{"compound": "Sn₃SrO₄", "space_group": "P6̄2c, no. 190", "method": "r2SCAN", "mean atomic volume [Å³/atom]": 18.2}
{"compound": "BeTiSi", "space_group": "P6₃/mmc, no. 194", "method": "r2SCAN", "mean atomic volume [Å³/atom]": 12.6}
{"compound": "mercury titanate", "space_group": "R3̄, no. 148", "method": "r2SCAN", "mean atomic volume [Å³/atom]": 12.4}
{"compound": "TiNb13ReB30", "space_group": "P-6m2", "method": "r2SCAN", "mean atomic volume [Å³/atom]": 9.1}
{"compound": "Pb₁₂Li₄SiO₁₆", "space_group": "I4̄3m, no. 217", "method": "r2SCAN", "mean atomic volume [Å³/atom]": 16.5}
{"compound": "CsTa3O6", "space_group": "P63/mcm", "method": "r2SCAN", "mean atomic volume [Å³/atom]": 17.1}
{"compound": "Bi4ZnW3O16", "space_group": "Ccc2", "method": "r2SCAN", "mean atomic volume [Å³/atom]": 13.9}
{"compound": "ZnBe₇Pd₈", "space_group": "Pm3̄m, no. 221", "method": "r2SCAN", "mean atomic volume [Å³/atom]": 11.5}